Computed values

When rhombohedral AgPO3 (silver metaphosphate) (R-3) (fixed AgVO3 cell) is calculated with r²SCANh, the calculated direct band gap is 1.582 eV.
We ran GW (G0W0 from PBE) on Ge7Si (P-4m2) (-2.4% biaxial strain in the (001) plane, other dimensions held) and found that its calculated direct band gap is 0.950 eV.
We ran CAM-B3LYP on triclinic C2H4FNS (P-1) (under 3 GPa pressure) (remark: doubtful: the step to a band edge, which was taken from another method's bands, may not hold here) and found that its calculated direct band gap is 7.196 eV.
When tetragonal ordered AlAs0.8Sb0.2 (I-4) (+2.25% [001] uniaxial strain, lateral dimensions fixed) is calculated with vdW-DF2, the calculated direct band gap is 0.849 eV.